- amorphous InGaZnO4 (cooled at 3 K/ps), In atom (bonded to 5 O; 2.65 Å from the defect) at interstitial H (charge -1; as a hydroxyl; nearest metals Zn at 2.4 Å, Ga at 2.5 Å, In at 2.6 Å, In at 2.7 Å and Zn at 3.0 Å): HSE06 on r2SCAN geometries (remark: such values missed their lab check, which had only other elements; a learned potential made the glass; it may ionize in a larger cell; metals trap two of the electrons, and in HSE06 such forms are almost never as stable as charge +1; includes a lasting rearrangement of the glass; the sign means little, as η is near 1) quadrupole coupling constant C_Q of ¹¹⁵In -227 MHz
- reaction SiN(CH3)2* + H* → HN(CH3)2* + Si* on Ni/Si-terminated NiSi(111): r2SCAN+rVV10//rev-vdW-DF2 (remark: the same calculation in rev-vdW-DF2 missed its lab check; the saddle is only one stage's, and another may be higher; a much lower path may exist; DFT didn't follow the whole path) Ea relative to separately adsorbed reactants 2.14 eV
- amorphous Al2O3 film surface with an areal OH density of 7.2/nm², reaction O-H* + MoO2Br2 → O-MoO2Br* + HBr at a full inhibitor layer of acetic acid (bound by AcOH + OH* → C2H3O2* + H2O; 5.4 per nm²), A = 1.11 nm² per cell: HSE06-D3(BJ)//r2SCAN+rVV10 (remark: not checked against measurements; one patch of a glass that a learned potential made; the reference layer relaxed to a lower form; the slab has a lower form) transition-state energy referenced to the reactants at infinite separation 0.83 eV, surface reaction barrier starting from the adsorbed state 1.84 eV, increase in TS energy caused by the inhibitor, relative to the uninhibited surface, each at its best site 1.99 eV, ΔE_rxn (separated reactants → separated products) 0.99 eV
- amorphous In2O3, O atom (bonded to 4 In; 3.02 Å from the defect) at an O vacancy holding one H (charge +1; as H on metal; the missing O was bonded to 3 In; nearest metals In at 1.9 Å, In at 2.0 Å, In at 2.9 Å, In at 3.6 Å and In at 3.7 Å): r2SCAN meta-GGA (remark: not checked against measurements; a learned potential made the glass; without the cell's charged background, about 0.2 eV higher per unit of positive charge; with the core hole its sign may differ) initial-state ΔBE(O 1s) vs. the O mean in the defect-free film 0.01 eV, defect-induced initial-state shift in the O 1s binding energy of the same atom 0.04 eV
- Si–N bond-breaking reaction between OH⁻ and a cluster mimicking silicon nitride (Si(OH)3-NHSiH3) under aqueous conditions, 3 added explicit waters, c(etchant) = 1 mol/L, along the associative path: LC-ωPBE-D3(BJ)/SMD//B3LYP-D4 (remark: this method missed its lab check; ωB97M-V's Si-N barriers are far below those from measured etch rates) overall free-energy barrier ΔG‡ (25 °C, largest climb from the reactants or any earlier minimum) 55.4 kJ/mol, log₁₀(k_TST/s⁻¹) per bond (25 °C, [etchant] = 1 M) 3.1
- Al at the Σ11 (113)[1-10] symmetric tilt grain boundary in fcc Rh, substituting for Rh, 8.35 solute atoms per nm²: r2SCAN meta-GGA minimum Al–Rh separation 2.48 angstrom, nearest-neighbor Al-Al distance (shortest) 2.69 angstrom, Bader charge on the aluminum solute 2.04 e, change in grain boundary normal expansion with respect to the clean boundary -0.08 angstrom
- polar orthorhombic (Pca21) ZrO2 with La on 12.5% of the cation sites and Ta on 12.5% of the cation sites, stress-free, one quasi-random Zr24La4Ta4O64 cell: DFT (PBEsol) (remark: not checked against measurements; the polar phase is strongly distorted) ε∞ (mean) 5.46
- HfO2 (amorphous, initially bare) after 2-for-1 substitution of Br for O at 2.5 O sites per square nanometer, reaction O(surface) + Br2(g) → 2 Br(surface) + 1/2 O2(g), surface area of 1.20 nm² per cell: RPBE//r2SCAN+rVV10 (remark: not checked against measurements; a rebuilt layer, which a real surface needn't reach; one patch of a glass that a learned potential made) mean reaction energy between zero coverage and this coverage 0.49 eV